First-principles data

Formula & System & Functional & Remark & log10 γ (reaction probability per gas-phase collision with the surface, no blocking by the layer, 300 °C) \\
\hline
dissociation of adsorbed CH₃CH₂I to adsorbed CH₂CH₂I and H on Ru(0001) with 2.5 preadsorbed acetylacetonate ligands per nm² & 1.59 nm² cell, acac: acetylacetonate & harmonic transition-state theory on RPBE//rev-vdW-DF2 & the barrier may be too high, as the path starts above the reactants' lowest state & -18.1 \\
surface reaction CH₃CH₂I_ads → CH₃CHI_ads + H_ads on Mo(110) with 1.7 × 10¹⁴ cm⁻² of preadsorbed C₆H₆ & periodic surface cell of 1.75 square nanometres & harmonic transition-state theory on rev-vdW-DF2 & this method missed its lab check on clean surfaces' barriers; any barrier to entering the layer is left out; only an estimate, as no saddle converged; may be too fast, as any rise to the separated fragments isn't counted; a reactant or product has no intact minimum; further bonds break past the saddle & 0.0 \\